First-principles data

r2SCAN+rVV10 predicts that Br1 Hg2 In1 (Cmcm) has a Fermi-level density of states of 0.11 per eV per atom.
r2SCAN gives C3 Hf4 Nb2 P3 (C2/c) a Hf 5d partial density of states at the Fermi level per eV per Hf atom of 0.34, a Nb 4d partial density of states at the Fermi level per eV per Nb atom of 0.52, a C 2p partial density of states at the Fermi level per eV per C atom of 0.078 and a P 3p partial density of states at the Fermi level per eV per P atom of 0.12.
r2SCAN gives KCuP3O9 (P1) a Cu magnetic moment of 0.76 μB.
r2SCAN gives Mg1 Pt5 Sb1 (P4/mmm) a lightness (L*) of 85, a CIELAB red-green coordinate a* of -2, a b* of 0.00 and a C* (CIELAB color) of 2.
r2SCAN gives Ag4 Au3 Pd2 (C2/m) a bare plasma frequency ωpl of 6.09 eV, a root-mean-square Fermi velocity of 9.44 ×10⁵ m/s, a ρ0λ product of 13.1 ×10⁻¹⁶ Ω m², a smallest intraband plasma frequency of 5.91 eV, a max. plasma freq. of 6.27 eV and an electrical resistivity times electron mean free path (ρ·λ) for transport along the best axis of 12.5 ×10⁻¹⁶ Ω m².
r2SCAN predicts that lead zirconate (Cm) has a mh* along b of 0.52 m0, a c-axis hole effective mass of 0.90 m0 and a mh* along a of 1.1 m0.
r2SCAN predicts that Cs1 F6 Te1 Tl1 (P3) has an enthalpy of formation of -2.39 eV atom⁻¹.
r2SCAN gives Pt2 Sc1 Sr1 Zr1 (I-4m2) an unsigned quadrupole coupling constant (QCC) of Sc of 20.3 MHz, a position of the highest-frequency peak in the scandium NQR spectrum of 4.35 MHz, an EFG tensor eigenvalue Vzz for Zr of 7.44 ×10²¹ V/m², a Zr-site field-gradient asymmetry parameter of 0.00, an unsigned quadrupole coupling constant (QCC) of Zr of 31.7 MHz and a position of the highest-frequency peak in the zirconium NQR spectrum of 9.50 MHz.